DFT results

harmonic transition-state theory on optB88-vdW//rev-vdW-DF2 gives the reaction MoOCl4* → MoCl4* + O* on Si-terminated Mo3Si(110) precovered with 5.2 I per nm² (1.35 nm² cell) (remark: the same calculation in rev-vdW-DF2 missed its lab check on clean surfaces' barriers; the layer rearranges into a higher form than its reference, and a lower one may exist; may be too fast, as any rise to the separated fragments isn't counted) a 200 °C forward rate constant, log10(k/s⁻¹) of -3.5, a 300 °C forward rate constant, log10(k/s⁻¹) of -0.8, a 400 °C forward rate constant, log10(k/s⁻¹) of 1.0 and a base-10 logarithm of the reaction probability per incident gas molecule at 300 °C, if not blocked by the layer of 0.0.

PBEsol predicts that a supported Mo_5 cluster on bare IrO$_{2}$(110) (not reacted with the substrate) (remark: the same calculation in r2SCAN+rVV10 missed its lab check; rests on an intact structure that is metastable against reacting with the surface; the thin slab distorts) has an energy difference between heaped or upright and flat-lying structures (former minus latter) of -0.33 eV.

r2SCAN+rVV10 predicts that the etch step (*Si)2SiBr2 + HF(g) → (*Si)SiBr2F + *SiH (HF breaking the Si-Si back bond; once the site has reacted with 1 Br2) on (100) silicon with a 2×1 dimer reconstruction and every dimer atom singly Br-terminated (1.18 nm² surface cell) (remark: includes the strain of a crowded layer; one ligand starts as a bridge to another atom) has a ZPE correction to the activation energy from the adsorbed state of -0.10 eV, a vibrational zero-point correction to the saddle-point energy relative to the infinitely separated reactants of -0.06 eV, a zero-point vibrational energy (ZPVE) correction to the pre-reaction adsorption energy of 0.04 eV and a zero-point energy correction to the reaction energy relative to the separated reactants of 0.05 eV.

r2SCAN+rVV10 gives a short-circuited Mo(110)/wurtzite Al$_{0.67}$Sc$_{0.33}$N(0001)/Mo(110) capacitor (8 cation planes thick, ordered alloy with zigzag chains of the rarer cation, bcc Mo strained to fit the film, abrupt single-domain model, with Sc in place of all the outermost cations at its top interface, polarized toward the top interface, at the interface that the polarization points toward) (remark: not checked against measurements) an areal density of Sc(film)–Mo(electrode) contacts of 33.8 per nm², a closest Sc(film)···Mo(electrode) contact of 2.97 angstrom and a mean contact distance between the film's scandium and the electrode's molybdenum atoms of 3.40 angstrom.

r2SCAN + one-dimensional multiphonon theory with HSE06 coupling gives a N–vacancy defect pair (N$_{O}$–V$_{O}$) in monoclinic HfO$_{2}$ (P2$_{1}$/c, No. 14) (at O sites with 3 Hf neighbors (average 2.08 Å) and 3 Hf neighbors (average 2.08 Å), spin moment 1 μB in the +2 charge state and 0 μB in the +1 charge state, with the +1 charge state in a metastable structure) (remark: one charge is never the lowest (negative U); the host also self-traps holes; from an extrapolated curve; such values missed their lab check badly, and real capture can be far faster) a direct multiphonon-emission cross section for valence-band hole capture at 300 K, q = +1 of 2.5e-17 cm².

r2SCAN predicts that an O atom (neighbours Ga at 1.80 Å (which has 3 O), In at 2.10 Å (6 O), In at 2.24 Å (7 O); 2.86 Å from the defect) at an O vacancy with one H 2.4 Å away (charge 0; as H on metal; the missing O was bonded to 2 In and 1 Ga; the metals nearest to the vacant site are Ga at 1.7 Å, In at 2.0 Å, In at 2.6 Å, In at 3.1 Å and Ga at 3.5 Å) in amorphous InGaO_x (In/Ga = 1/2) (remark: a learned potential made the glass; this form is never the stable one in HSE06) has a N$_{s}$↑ − N$_{s}$↓ in the atom's PAW sphere of 0.006 electrons and a p-electron spin moment of the atom within its PAW sphere of 0.050 electrons.

r2SCAN predicts that F impurity at the hcp Ru (11$\bar{2}$2)[1$\bar{1}$00] symmetric tilt GB (1.06 solute atoms/nm²) (remark: this method missed its lab check) has a minimum segregation energy over all sites, relative to the most stable bulk Ru site (negative if bound) of -0.98 eV.

HSE06 predicts that an N atom (bonded to 3 Ga at 1.90 to 1.93 Å; 3.3 Å from the defect's centre; 1.4 Å into the GaN from the interface at the N face (000-1) of GaN) at an N dangling bond (backed by three Ga) with S in place of the N (charge +1; spin moment 1 μB; 0.6 Å into the GaN from the interface at the N face (000-1) of GaN) in a stack of Al$_{2}$SiO$_{5}$/GaN(0001) (remark: one small model of the interface; its carriers may lie in a trap of the stack's own) has a q_N (IAO, ground state) of -0.58 e.

TASK predicts that a V_O–H complex near the a-Al$_{2}$O$_{3}$/β-Ga$_{2}$O$_{3}$($\bar{2}$01) interface (z = 0.7 Å into amorphous Al$_{2}$O$_{3}$, with z = 0 at interface 2) (remark: one site in one model; shallow levels aren't counted; the passivant doesn't stay bonded at the defect; its depth differs with its charge) has a stable charge with the Fermi level at the VBM of β-Ga$_{2}$O$_{3}$ of 3 e and a stable charge state at E$_{F}$ = CBM of β-Ga$_{2}$O$_{3}$ of 1 e.

r2SCAN on rescaled PBEsol geometries predicts that a free-standing 2.98 nm thick (10-10) film of Co (P63/mmc) (28 atomic layers, both faces Co-terminated and cut 0.71 Å above the next layer) (remark: not checked against measurements) has a per-atom excess energy E$_{exc}$ vs. bulk (0 K) of 0.103 eV per atom and an energy relative to bulk, normalised to the nominal surface area (T = 0 K) of 2.34 J m⁻².

ωB97X-D3(BJ) gives gaseous PMe2(SiMe3) (name: dimethyl(trimethylsilyl)phosphine) a zero-point energy of 5.132 eV.

DD-PBE0 on HSE06 geometries predicts that a B–Hf defect pair (B$_{Al}$–Hf$_{Al}$) in wurtzite AlN (charge 0, spin 1/2, about C1 symmetry, nucleus: Al with 4 N at 1.85 to 1.90 Å, 3.26 Å from the atom with the most spin) (remark: the isotropic part lacks core polarization) has an isotropic component of the aluminum-27 hyperfine interaction of 48.8 MHz and a ²⁷Al dipolar hyperfine coupling b (A$_{∥}$ = a$_{iso}$ + 2b) of 2.42 MHz.

HSE06 on r2SCAN geometries gives a Ga atom (bonded to 4 O; 3.24 Å from the defect) at an O vacancy holding two H (charge +2; as one H on metal and a hydroxyl; the missing O was bonded to 3 Ga; nearest metals Ga at 1.8 Å, Ga at 2.1 Å, Ga at 2.1 Å, Ga at 3.1 Å and Ga at 3.6 Å) in amorphous In-Ga oxide (In:Ga = 1:5) (remark: such values missed their lab check; a learned potential made the glass) a C_Q(⁷¹Ga) of -14.8 MHz.

RPBE on rescaled r2SCAN geometries gives an excess nitrogen atom in a-Ru$_{80}$P$_{20}$ (one model cell, minimum-energy site, neighbouring Ru atoms at 1.94, 1.95, 1.97, 2.05 and 2.17 Å, no ZPE) (remark: not checked against measurements; a learned potential made the glass) a solution energy per atom at the energetically most favourable site, relative to N$_{2}$(g) of 0.99 eV.

PBEsol gives the band of the C-H stretch of CH2 bonded to C and two Rh (mixed with the C-H stretch of CH3 bonded to C; the higher in wavenumber of 2 such; one mode per cell) at the reacting site before the step Et* + H* → C2H6 (earlier: C2H6 dissociates at a bond to H) on uncovered (111) face of rhodium (cell area 1.0 nm²) (remark: such values missed their lab check in r2SCAN+rVV10) a harmonic frequency ω of 2939 cm^-1.

r2SCAN gives an O atom (bonded to 2 In and 1 Zn; 3.24 Å from the defect) at an O vacancy (charge +2; the missing O was bonded to 2 In and 2 Zn; nearest metals Zn at 1.9 Å, In at 1.9 Å, Zn at 2.0 Å, In at 2.5 Å and Zn at 3.0 Å) in amorphous InZnO_x (In/Zn = 1/2) (remark: not checked against measurements; a learned potential made the glass; without the cell's charged background, about 0.2 eV higher per unit of positive charge; with the core hole its sign may differ) an initial-state chemical shift of the O 1s binding energy from its mean in the defect-free film of 0.13 eV and a defect-induced initial-state shift in the O 1s binding energy of the same atom of 0.22 eV.